- SrCu3Sn4O12 (Im-3): r2SCAN+U, with HSE06's ε∞ max. Gamma-point phonon frequency (incl. LO/TO splitting) 714 cm-1